Calculated properties

Compound & Case & Method & Remark & Result \\
\hline
H impurity at the Σ9 (114)[1-10] symmetric tilt grain boundary in body-centered cubic Mo & one solute atom per 0.84 nm² & PBEsol & only its sign in r2SCAN was checked against measurements & ΔW_sep per solute atom (Rice-Wang), solute at the most stable site of either fracture surface, negative for embrittlement -0.39 eV \\
titanium at the Σ5 (001) twist grain boundary in face-centered cubic copper & one solute atom per 0.64 nm² & RPBE & only its sign in r2SCAN was checked against measurements & Rice-Wang strengthening energy per solute atom (positive = strengthening, negative = embrittling), solute left at its as-cleaved site 0.75 eV \\